First-principles data

* (100)-oriented β-ZrF₄ surface, reaction Zr* + 4 F* + CH3COOH(g) → Zr vacancy + ZrF3(CH3COO)(g) + HF(g) at a top Zr atom (originally bonded to 6 F), 1.54 nm^2 surface supercell: HSE06-D3(BJ)//r2SCAN+rVV10 (remark: r2SCAN+rVV10 missed its lab check on which materials etch) overall reaction energy per atom removed 3.21 eV
* aqueous cleavage of the Si-C bond of Si(OH)₃-C₆H₅ (a cluster model of a low-k film, as made or after a plasma) by water, +3 explicit H2O, pure H2O, direct, no adduct: ωB97M-V/SMD//B3LYP-D4 (remark: this method missed its lab check) Gibbs energy of the reactant complex relative to the separated reactants (25 °C) 7.0 kJ/mol, Gibbs energy of the transition state relative to the separated reactants (Si-O forms, Si-C breaks and 4 H transfers, 25 °C) 165.6 kJ/mol, Gibbs energy of the product complex relative to the separated reactants (25 °C) -82.7 kJ/mol
* hexagonal GaN, interstitial W (Wᵢ), charge +1, spin 1/2, about Cs symmetry, nucleus: Ga with 4 N at 1.93 to 1.96 Å, 4.01 Å from the atom with the most spin, mean of 2 alike: HSE06 (remark: the isotropic part lacks core polarization) principal ⁶⁹Ga hyperfine value (smallest in size) -6.99 MHz, principal ⁶⁹Ga hyperfine value (middle in size) -9.01 MHz, principal ⁶⁹Ga hyperfine value (largest in size) -9.87 MHz
* α-cristobalite SiO₂(101) slab with 4.9 single Si–OH groups per square nanometer of surface, reaction O-H* + Pd(acac)2 → O-Pd(acac)* + Hacac (first ligand exchange), slab area 1.63 nm² per cell: HSE06-D3(BJ)//r2SCAN+rVV10 (remark: not checked against measurements) adsorption energy before reaction (negative if bound) -1.65 eV, reaction energy (from the separated reactants to the separated products) 0.94 eV, reaction energy (from the separated reactants to the separated products, at the best site found) 0.15 eV, reaction energy (from the separated reactants to the adsorbed products, before desorption) -0.90 eV, desorption energy of the gaseous product 1.84 eV
* aminated monoclinic HfO₂(001) slab with 3.8 NH₂ and 3.8 OH per nm², both in bridge sites, adsorbed atomic O, coverage 0.95 × 10¹⁴ cm⁻²: r2SCAN on r2SCAN+rVV10 geometries (remark: the surface is metastable, as it has a lower form; at best metastable, as a reacted form is lower; a bond of the surface opens) shift of the vacuum level by the adsorbate (relative to the adsorbate-free surface) 0.20 eV
* shorted capacitor of monoclinic (P21/c) HfO2 (001) between RuAl(110) electrodes, 8 cation planes thick, clamped to the polar phase's lattice, twofold axis a along the polar phase's long axis, CsCl-type RuAl strained to fit the film, abrupt single-domain model: r2SCAN+rVV10 (remark: the same calculation in HSE06 missed its lab check) electron barrier (mean of both interfaces) 1.55 eV, hole barrier (mean of both interfaces) 3.08 eV
* R3m γ-InSe with 6.25% P_Se (P concentration 1.1×10²¹ cm⁻³), bulk van der Waals crystal, ordered neutral dopants on the site next to 3 In in the layer's lower half along z, lattice fixed at undoped-host r2SCAN+rVV10 values, 3m site, without spin-orbit coupling: TASK on r2SCAN+rVV10 geometries (remark: not checked against measurements; another form is close in energy, and other methods may prefer it) Fermi level below the valence band edge 0.342 eV, Fermi level below the conduction band edge 1.667 eV
* initially bare Si(111), with adatoms and rest atoms (2×2), after adsorbing 11.7 Br per nm², removal of one surface atom as SiBr2(g), 1.53 nm² cell: RPBE//r2SCAN+rVV10 (remark: not checked against measurements; a rebuilt layer, which a real surface needn't reach; an upper bound; this coverage is unstable against its neighbours, or a lower structure was missed) removal energy (at the easiest site found, with any ligands taken from the surface) 0.04 eV
* shorted capacitor of polar (Pca21) Hf0.5Zr0.5O2 (001) on Ti-ended TiN(111) and under Pd(111), 8 cation planes thick, ordered alloy, rock-salt TiN and fcc Pd strained to fit the film, abrupt single-domain model, polarization counted from cubic fluorite, at the bottom electrode: PBEsol on r2SCAN+rVV10 geometries (remark: the same calculation in r2SCAN+rVV10 missed its lab check; the top electrode is strained by up to 5.4%; includes any change in the interface's bonding) change in the electron barrier on polarization switching (pointing away from the electrode minus toward it) 0.67 eV
* clean Rh(111), O atom (in C5H7CuO2; bonded to C and Cu; one of 2 alike) of the adsorbed product of the step Cu(acac)2 → Cu(acac)* + acac*, coverage 1.01 × 10¹⁴ cm⁻²: r2SCAN on r2SCAN+rVV10 geometries (remark: the product may have lower forms) Bader charge of O (ground state) -1.18 e, Bader charge of O (with the core hole, counting its charge) -0.74 e, adsorbate's gain of Bader electrons with the core hole (which overstates the charge transfer) 0.81, range of the initial-state O 1s shifts over the like atoms (highest less lowest) 0.27 eV
* HfF4(100) with one added HfF4 unit, reaction Hf(OCH3)2* + F* + Si(CH3)3(OCH3)(g) → Hf(OCH3)3* + SiF(CH3)3(g) at the added Hf atom (originally bonded to 6 F), 1.52 nm² cell: rev-vdW-DF2//r2SCAN+rVV10 (remark: not checked against measurements) reaction energy of the ligand's uptake -0.49 eV
* wurtzite AlN (P63mc), Zr on Al's site next to interstitial N, charge -1, spin 1/2, about C1 symmetry, nucleus: Zr with 5 N at 2.04 to 2.13 Å, part of the defect, 2.04 Å from the atom with the most spin: DD-PBE0 on HSE06 geometries (remark: this charge is never the stable one; the isotropic part lacks core polarization) axial ⁹¹Zr hyperfine coupling b (A∥ = a + 2b) 1.41 MHz